DFT results

At the r2SCAN meta-GGA level, TiHfNi (Fmmm) shows a crystallographic density Dx of 9.751 g cm⁻³, a mean nearest-neighbour distance of 2.607 Å, an a of 5.049 Å, a b-axis lattice constant of 8.490 Å, a unit cell dimension c of 9.059 Å and an average distance from the Hf site to its 15 nearest neighbors of 3.029 Å. At the PBE0 level, Be2ZnSSe2 (Cmc21) (remark: without LO-TO splitting) shows an ω_max(Γ) of 542 cm⁻¹. According to PET-MAD-S 1.6 (machine-learned potential), CaMgS2 (Cmcm) (remark: without LO-TO splitting) has an ω_max(Γ) of 383 cm⁻¹. At the r2SCAN meta-GGA level, In3AlP2Sb2 (Cm) shows a computed band-gap energy of 0.5 eV. According to r2SCAN meta-GGA, AgSnGaF6 (P312) (in the NaSnGaF6 lattice) has a mean nearest-neighbour distance of 1.993 Å and an average distance from the Ag site to its 6 nearest neighbors of 2.355 Å. According to HSE06 hybrid DFT, BaMnCoP2 (I-4m2) (remark: doubtful: the cells may be in different spin or electronic states, so their differences needn't come from the stated change) has a cell volume per atom of 18 Å³/atom. At the r2SCAN meta-GGA level, CsMgAs (P4/nmm) shows a formation energy of -0.8 eV atom⁻¹. At the HSE06 hybrid DFT level, PbZn3Se3Te (Pmm2) shows a computed minimum direct energy gap of 1.821 eV. According to r2SCAN meta-GGA, TiPtPdZn (I-4m2) (on the lattice of ScPtPdZn) (remark: doubtful: two programs disagree under PBEsol) has a c-axis Drude plasma frequency of 2.152 eV and a ρλ product along [001] of 30.59 10⁻¹⁶ Ω m². According to HSE06 hybrid DFT, SrLi4P2 (R-3m) has a computed minimum direct energy gap of 2.473 eV. According to r2SCAN meta-GGA, MgZn3Te4 (Pm) has a cell volume per atom of 30 Å³/atom. In the lab, BeS (F-43m) shows a formation enthalpy of -55.8 kcal/mol, or -1.21 eV/atom (298 K). At the MACE-MPA-0+D3(BJ) (machine-learned potential) level, BeS (P-3m1) shows a formation energy of -1.0 eV atom⁻¹.